Calculated properties

The etch step *ZnF + *O + HF(g) + H2O(g) → *ZnF-F + *O-H + H2O(g), where F is shared with Zn and Zn (HF splitting its H-F bond over ZnF and O, with H2O as the proton's relay) on wurtzite-phase ZnO(0001) after fluorination, with 5.6 bridging F per nm² (initial-state bond distances from one O at the site to Zn: 1.94, 2.01, 2.04 and 2.05 Å, surface cell of 1.08 nm²) was studied in rev-vdW-DF2//r2SCAN+rVV10 (remark: not checked against measurements; the polar slab has an unscreened field), where its co-adsorption energy of the two reactant molecules (negative if bound) equals -1.94 eV, its net energy change from isolated reactants to isolated products equals -0.68 eV, its E(adsorbed products) − E(separated reactants) equals -1.47 eV and its E_des of the gaseous product equals 0.79 eV. Within HISS, a pair made of the C self-interstitial and a substitutional S impurity at the C site in 4H-SiC (C(h) site, total magnetization 0 μ_B (q = 0) and 1 μ_B (q = -1)) (remark: it has rearranged away from the named sites; from an extrapolated curve; such values missed their lab check) is found to have a lattice relaxation energy in charge state -1, starting from the relaxed structure of charge state 0 of 0.51 eV and a Huang–Rhys factor S for relaxation in charge state -1 from the geometry of charge state 0 of 8.2. Within r2SCAN-D4/SMD//B3LYP-D4, the aqueous cleavage of the Si-N bond of SiF3-NHSiH3 (a cluster model of silicon nitride) by HF (6 further explicit waters, etchant at 1 mol/L, associative path) (remark: this method missed its lab check) is found to have a Gibbs free energy of the reactant complex relative to the separated reactants at 25 °C of 27.8 kJ mol⁻¹, a ΔG_TS1 referenced to the separate reactants (Si–F bond making and H transfer, T = 25 °C) of 29.9 kJ mol⁻¹, a ΔG(INT1, adduct) at 25 °C relative to separated reactants of -16.7 kJ mol⁻¹, a Gibbs free energy of the second transition state (H transfer) relative to the separated reactants at 25 °C of -8.3 kJ mol⁻¹, a free energy of intermediate 2 (an adduct) with respect to the isolated reactants at 25 °C of -20.6 kJ mol⁻¹ and a relative Gibbs energy of the third transition state (Si-O bond formation, 25 °C, separated reactants = 0) of -0.3 kJ mol⁻¹. Within harmonic transition-state theory on RPBE//rev-vdW-DF2, the reaction Ir(C2H4)2(Cp)* → Ir(C2H4)2* + (Cp)* on Ir(111) precovered with 7.4 O per nm² (1.61 nm² surface supercell) (remark: the barrier may be far too high, as the path may not begin at the reactant's lowest pose; any barrier to entering the layer is left out; DFT didn't follow the whole path; may be too fast, as any rise to the separated fragments isn't counted) is found to have a log10(sr) at 300 °C, with sr the reactive sticking coefficient without blocking by the layer of -22.4. Within DFT (r2SCAN), hcp-Ru STGB (11-22)[1-100] with Pt solute (substituted for the most compressed Ru atom, one solute atom per 0.95 nm² of grain boundary) (remark: this method missed its lab check) is found to have an E_seg vs. substitutional solute in bulk Ru (E_seg < 0: segregation favored) of -0.01 eV. Within r2SCAN+rVV10//rev-vdW-DF2, solid Ga(C8H7F3NO2)3 (C8H7F3NO2 has SMILES Cc1nc(C=C([O-])C(F)(F)F)oc1C) (molecular crystal, space group Pbca, 8 formula units per primitive cell, hypothetical packing copied from the Al analogue) (remark: the same calculation in rev-vdW-DF2 missed its lab check on differences between like compounds) is found to have a static sublimation energy without vibrational contributions of 177.4 kJ mol⁻¹ and a heat of sublimation at 298 K (approximated as static energy − 2RT) of 172.5 kJ mol⁻¹. Within r2SCAN with half a core hole, an O atom (neighbours Ga at 1.90 Å (which has 4 O), Ga at 2.02 Å (5 O), In at 2.04 Å (4 O); 3.97 Å from the defect) at an O vacancy (charge +2; the missing O was bonded to 3 Ga; nearest metals Ga at 2.1 Å, Ga at 2.4 Å, Ga at 2.5 Å, In at 3.2 Å and Ga at 3.3 Å) in indium gallium oxide (amorphous, 1 In per 2 Ga) (remark: such values missed their lab check; a learned potential made the glass) is found to have an O K-edge absorption onset shift relative to the same atom without the defect of -0.37 eV and an O K-edge absorption centroid shift relative to the same atom without the defect of -0.19 eV. HfO2 (polar orthorhombic, No. 29) doped with Al and V on 9.38% and 9.38% of the cation sites respectively (zero stress, single Hf26Al3V3O64 SQS, single domain, axis 1 ∥ long axis, axis 3 ∥ P (fluorite reference)) was studied in r2SCAN+rVV10 (remark: functionals disagree widely), where its electronic (clamped-ion) part of the piezoelectric coefficient e33 equals 0.49 C/m² and its internal-relaxation part of the piezoelectric stress coefficient e33 equals -1.93 C/m². A C atom (in C2H5S; bonded to 3 H and C) of reacted EtSH (split into C2H5S (on Al) and H (on O)) on hydroxylated α-Al2O3(1-102), with 4.1 terminal OH and 4.1 bridging OH per nm² (coverage 0.82 per nm²) was studied in PBEsol ΔSCF on r2SCAN+rVV10 geometries (remark: its lab check passed, but had no case like this; other products may be lower), where its EB(C 1s) (adsorbate-free surface E_vac = 0, calibrated to one experimental line) equals 289.76 eV. Within rev-vdW-DF2, CH3NHCH2(a) → CH3NHCH(a) + H(a) on CoSi2(110)-Co/Si (remark: not checked against measurements) is found to have a ΔE of reaction with adsorbates at infinite separation of 0.35 eV. A pair made of a vacancy on the Hf sublattice and a substitutional Ti impurity at the Hf site in HfSiO4 (I41/amd) (charge -1, spin 1/2, about C1 symmetry, nucleus: Hf with 8 O at 1.97 to 2.36 Å, 2.36 Å from the atom with the most spin) was studied in PBEsol on HSE06 geometries (remark: this charge is never the stable one; the isotropic part lacks core polarization), where its Hf-177 isotropic HFCC equals -11.2 MHz and its ¹⁷⁷Hf anisotropic hyperfine parameter b (A∥ = a + 2b) equals -0.48 MHz. The etch step H(g) → H (on the site's neighbour Si), with the surface's Si-Si parted (the first reaction of H• near the Ge-Si back bond of (*Ge)(*Si)(*SiF)GeF) on (2×1) Si0.5Ge0.5(100) with one fluorine atom chemisorbed on each atom of the surface dimers (near the site: one Si that starts bonded to Si at 2.34, Si at 2.37, Si at 2.37 and Ge at 2.40 Å, 1.22 nm² cell) was studied in r2SCAN+rVV10 (remark: this method missed its lab check on barriers; another bond may react more easily; no saddle was found; one random arrangement of the alloy; semilocal DFT tends to lower or remove radicals' barriers), where its E_act (measured from the beginning of the reaction pathway) equals 0.00 eV. An In atom (with a share of the trapped electrons; neighbours O at 2.08, 2.11, 2.26 and 2.34 Å; nearest metal Ga at 2.62 Å; 5.64 Å from the defect) at interstitial H (charge -1; as a hydroxyl; nearest metals Zn at 2.4 Å, Ga at 2.4 Å, Ga at 2.4 Å, Ga at 2.5 Å and Ga at 2.7 Å) in a-In–Ga–Zn–O with cation ratio In:Ga:Zn = 1:4:1 was studied in DFT (r2SCAN) (remark: a learned potential made the glass; metals trap two of the electrons, and in HSE06 such forms are almost never as stable as charge +1; includes a lasting rearrangement of the glass), where its increase in s-electron count within the atomic sphere relative to the same atom without the defect equals 0.10. A Ga atom (bonded to 3 C, and to N of the surface) of intact adsorbed GaEt3 on NH2- and H-passivated Si(100)-2×1 (one of each per dimer, NH2 lining one side of the row and H the other) (adsorption density 0.85 nm⁻²) was studied in PBEsol ΔSCF on r2SCAN+rVV10 geometries (remark: its lab check passed, but had no case like this; its calibration, in a metal, may not carry over), where its EB(Ga 2p3/2) (adsorbate-free surface E_vac = 0, calibrated to one experimental line) equals 1119.87 eV. Within r2SCAN-D4/SMD//B3LYP-D4, F⁻-induced Si–Ge bond scission in the SiGe model cluster SiF3-Ge(GeH3)3 in water (1 M etchant, 3 more waters treated explicitly, associative channel) (remark: this method missed its lab check) is found to have a ΔG(INT1, adduct) at 25 °C relative to separated reactants of -21.2 kJ mol⁻¹, a relative free energy of TS2 at 25 °C (Si-O bond formation, separated reactants taken as zero) of -2.5 kJ mol⁻¹, a free energy of intermediate 2 (an adduct) with respect to the isolated reactants at 25 °C of -20.2 kJ mol⁻¹, a free energy at 25 °C of the third activated complex (cleavage of the Si-Ge bond) with the separated reactants taken as zero of -1.6 kJ mol⁻¹, a Gibbs free energy of intermediate 3 (bond cleaved, new group on the central atom) relative to the separated reactants at 25 °C of -17.9 kJ mol⁻¹ and a ΔG(isolated reactants → H-transfer TS4) at 25 °C of -18.5 kJ mol⁻¹. Within r2SCAN+rVV10, bare TiO2-terminated tetragonal SrTiO3(001) after adsorption of 14.9 HF per nm² (surface unit cell of 1.21 nm²) (remark: a rebuilt layer, which a real surface needn't reach) is found to have an initial mean Bader charge of surface Sr later bonded to 1 added F of 1.62 e, a mean Bader charge of surface Sr bonded to 1 added F, after modification of 1.63 e, a pre-modification average Sr–O back-bond distance (bonds that remain unbroken) at surface Sr sites that bind 1 added F of 2.692 angstrom and a final mean length of surviving Sr–O back bonds at surface Sr coordinated by 1 added F of 2.830 angstrom. Within LDA on PBEsol geometries, randomly placed Sn atoms on Al sites in CuAl2 (I4/mcm) (6.2 per 100 lattice sites, or 9% of the Al sites) is found to have a g(EF), electronic density of states per atom at the Fermi level of 0.32 states/(eV atom). Within r2SCAN+rVV10//rev-vdW-DF2, the SiH3N(CH3)2* → SiH2N(CH3)2* + H* step on Si-terminated Mo3Si(110) at a CO precoverage of 3.0 nm⁻² (1.35 nm² surface supercell) (remark: the same calculation in rev-vdW-DF2 missed its lab check on clean surfaces' barriers) is found to have an activation energy from the adsorbed reactant of 0.17 eV, a saddle-point energy with respect to the gaseous reactant of -2.32 eV and a ΔETS relative to the clean surface (gas-phase reference for both) of -0.02 eV. Vacancy-assisted La migration in RuAl (Pm-3m) (starting from La_Ru + V_Ru, lowest-energy pair with La moved to the Al site) was studied in optB86b-vdW on r2SCAN geometries (remark: the same calculation in r2SCAN missed its lab check; an upper bound), where its diffusion activation energy at constant vacancy concentration equals 1.86 eV. Within DD-PBE0 on HSE06 geometries, a pair made of a vacancy on the O sublattice and a substitutional F impurity at the O site in hexagonal La2O3 (P-3m1) (charge -1, spin 1, on the O site with 6 La at a mean 2.73 Å and the O site with 4 La at a mean 2.39 Å, about Cs symmetry, nucleus: La with 7 O at 2.32 to 2.75 Å, 6.62 Å from the atom with the most spin, mean of 2 alike) is found to have a Voronoi spin population of the atom of 0.004 electrons. A Si dangling bond (backed by two Si and one Ge, a model of the Pb1 centre) with added F near the interface of SiO2 on Si0.75Ge0.25(001) coherently strained to Si (1.0 Å deep in Si0.75Ge0.25, measured from interface 1) was studied in DFT (r2SCAN) (remark: one site in one model; the site was built around H, so may be tight; a lower structure may be missing; not checked against measurements), where its binding energy Eb referenced to an isolated F atom, positive for a bound state, with the defect charge unchanged at 0 equals 5.52 eV, its binding energy relative to an isolated F atom (positive if bound) with the Fermi level at the valence band maximum of Si0.75Ge0.25 equals 5.52 eV, its binding energy relative to an isolated F atom with the Fermi level at midgap of Si0.75Ge0.25 (positive = bound) equals 5.52 eV and its Eb vs. free F atom (EF = Ec of Si0.75Ge0.25, > 0 if bound) equals 5.51 eV. Within one-shot HSE06 on r2SCAN+rVV10 orbitals and geometries, a free-standing (001) slab of tetragonal (P42/nmc) HfO2 with 6 cation layers (1 oxygen per 25 Å² of each face exchanged for 2 chlorine apiece, indices for lattice parameters 3.6, 3.6 and 5.2 Å) (remark: not checked against measurements; it may have no barrier to the lower form; only metastable; the k-mesh can miss a band edge) is found to have an energy from the valence band maximum to the vacuum level (average of both surfaces) of 8.53 eV and an electron affinity averaged over both surfaces of 3.91 eV. Within hybrid DFT (HSE06), a pair made of a substitutional O dopant and a substitutional Be dopant in cubic diamond (C) (lowest formation energy configuration for each q) is found to have a relaxation volume of the defect with charge 0 of 4.0 Å³, a dE_f/dε for biaxial strain in the (001) plane, tension positive, q = 0 of -206 meV/%, a minimum ∂E_form/∂ε over orientations, uniaxial tension along [110] with lateral relaxation, charge state 0 of -123 meV/% and a strain derivative of the defect formation energy for uniaxial stress along [110] (tensile strain positive), charge state 0, maximum over defect orientations of -81 meV/%. the product complex of the gas-phase ligand exchange Rh(C2H4)2(acac) + SiH3N(CH3)2 → Rh(N(CH3)2)(C2H4)2 + SiH3OC(CH3)(CHC(CH3)(O)) (singlet; acac: acetylacetonate) was studied in ωB97X-D3(BJ), where its distance between the Si and O atoms that become bonded in the reaction equals 1.84 angstrom and its Si-O Mayer bond order (bond formed by the reaction) equals 1.25. Within r2SCAN+rVV10 on rescaled PBEsol geometries, the (30-34) face of Co (P63/mmc) (non-reconstructed, misoriented from (10-11), terraces capped by a narrowly spaced plane pair, energetically preferred edge termination at the PBEsol level, its lowest-coordination site being Co with 7 nearest neighbors) (remark: not checked against measurements; a single point with large forces left, so relaxing it would change the energy) is found to have a surface energy per unit area of 2.9 J m-2. As measured, Co (Fm-3m) has a mean surface energy of 2.282 J/m² (high temperature, near melting point). Within HSE06 ΔSCF on r2SCAN geometries, a Zn atom (neighbours O at 1.93, 1.95 and 1.97 Å; H at 1.64 Å; nearest metal Ga at 2.92 Å; 1.64 Å from the defect) at an O vacancy with one H 2.2 Å away (charge -1; as H on metal; the missing O was bonded to 2 Ga and 1 Zn; the metals nearest to the vacant site are Ga at 1.4 Å, Ga at 1.6 Å, Zn at 2.4 Å, Ga at 2.7 Å and Zn at 3.1 Å) in gallium zinc oxide (amorphous, 5 Ga per 1 Zn) (remark: not checked against measurements; a learned potential made the glass; metals trap two of the electrons; without the cell's charged background, about 0.2 eV higher per unit of positive charge) is found to have an EB(Zn 2p) − ⟨EB(Zn 2p, defect-free film)⟩ of -0.22 eV. Within HSE06 (relaxed in HSE06), amorphous indium magnesium oxide (In:Mg = 5:1 in atomic ratio) with interstitial hydrogen (average of all samples) (remark: a learned potential made the glass; the activation energy is too high, to judge by measurements on In-Ga-Zn oxides) is found to have an effective long-range hopping barrier with the deepest site as energy zero, charge +1 of 1.30 eV. A Zn atom (bonded to 4 O at 1.96 to 2.03 Å) in a-In–Ga–Zn–O with cation ratio In:Ga:Zn = 2:3:1 (quenched sample no. 3, free of defects) was studied in LAK on r2SCAN geometries (remark: such values missed their lab check; a learned potential made the glass; the sign means little, as η is near 1), where its nuclear quadrupole coupling constant C_Q of ⁶⁷Zn equals -12.1 MHz. An In atom (bonded to 6 O; 3.60 Å from the defect) at an O vacancy (charge 0; the missing O was bonded to 2 In and 2 Zn; nearest metals In at 1.7 Å, In at 2.0 Å, Zn at 2.1 Å, Zn at 2.5 Å and In at 3.6 Å) in indium zinc oxide (amorphous, 1 In per 1 Zn) was studied in DFT (r2SCAN) (remark: such values missed their lab check, which had only other elements; a learned potential made the glass), where its ¹¹⁵In C_Q equals -200 MHz and its ηQ equals 0.80. Within r2SCAN on HSE06 geometries, a pair made of a substitutional S impurity at the N site and a substitutional Ca impurity at the Ga site in hexagonal GaN (charge +1, spin 1/2, about Cs symmetry, nucleus: N with 4 Ga at 1.92 to 1.96 Å, 2.86 Å from the atom with the most spin, mean of 2 alike) (remark: in a test radical the isotropic part was over 25% off the all-electron value) is found to have an a_iso(¹⁴N) of 5.04 MHz and an axial part b of the ¹⁴N hyperfine interaction (A∥ = a_iso + 2b) of 3.69 MHz. Within rev-vdW-DF2//r2SCAN+rVV10, N2H4 adsorbed on a free monolayer of MoS2, with one top S in 16 missing (coverage 0.72 per nm², intact) (remark: not checked against measurements) is found to have an adsorption energy, defined as E(adsorbate/surface) − E(surface) − E(free adsorbate) of -0.40 eV. Within G0W0@ωB97X-D3(BJ)//ωB97X-D3(BJ), gaseous CCl3I (name: trichloroiodomethane) is found to have an ionisation energy of occupied level 7, counted from the highest, degenerate levels grouped of 19.8 eV.